Computed values

formula	symmetry	method	result
monoclinic Na3Fe(CO3)(PO4)	P21/m	r2SCAN+U	mean Bader charge (Na) 0.89 e; mean Bader charge (Fe) 1.51 e; mean Bader charge (C) 2.33 e; mean Bader charge (P) 3.87 e; mean Bader charge (O) -1.48 e
orthorhombic CaGa5	Immm	r2SCAN meta-GGA	mean Bader charge (Ca) 1.35 e; mean Bader charge (Ga) -0.27 e
trigonal Eu2MgH6	P-3m1	r2SCAN meta-GGA	mean Bader charge (Eu) 1.41 e; mean Bader charge (Mg) 1.65 e; mean Bader charge (H) -0.74 e
triclinic NiPt2Sn8	P-1	r2SCAN meta-GGA	mean Bader charge (Ni) -0.60 e; mean Bader charge (Pt) -1.12 e; mean Bader charge (Sn) 0.35 e
monoclinic Ba2BiPaS6	C2/m	r2SCAN+rVV10	mean Bader charge (Ba) 1.54 e; mean Bader charge (Bi) 1.45 e; mean Bader charge (Pa) 2.32 e; mean Bader charge (S) -1.14 e
AcBeGeH	P3m1	r2SCAN meta-GGA	mean Bader charge (Ac) 1.75 e; mean Bader charge (Be) 1.37 e; mean Bader charge (Ge) -2.27 e; mean Bader charge (H) -0.86 e
rhombohedral LaYBi2	R-3m	r2SCAN+rVV10	mean Bader charge (La) 1.55 e; mean Bader charge (Y) 1.71 e; mean Bader charge (Bi) -1.63 e
monoclinic CuP2TeO8	P21/m	r2SCAN+U	mean Bader charge (Cu) 1.35 e; mean Bader charge (P) 3.88 e; mean Bader charge (Te) 2.59 e; mean Bader charge (O) -1.46 e
monoclinic BaSc(AsO4)2	C2/m	r2SCAN meta-GGA	mean Bader charge (Ba) 1.69 e; mean Bader charge (Sc) 2.21 e; mean Bader charge (As) 2.86 e; mean Bader charge (O) -1.20 e
cubic Fr2TlCuF6	Fm-3m	r2SCAN meta-GGA	mean Bader charge (Fr) 0.93 e; mean Bader charge (Tl) 0.95 e; mean Bader charge (Cu) 1.69 e; mean Bader charge (F) -0.75 e
Sc2Rh4InGa	P4/mmm	r2SCAN meta-GGA	mean Bader charge (Sc) 1.58 e; mean Bader charge (Rh) -0.98 e; mean Bader charge (In) 0.40 e; mean Bader charge (Ga) 0.34 e
CsSeS	P-1	r2SCAN+rVV10	mean Bader charge (Cs) 0.80 e; mean Bader charge (Se) -0.10 e; mean Bader charge (S) -0.71 e